First-principles data

Ti2ZnGa3 (Cmmm), -1.5% uniaxial strain along [100] by OFR2 -> calculated band-gap energy 0.00 eV
C2H12In2N2 (P2_1/c) by PET-MAD-S 1.6+D3(BJ) (machine-learned potential) -> volume per atom 11.5 Å^3/atom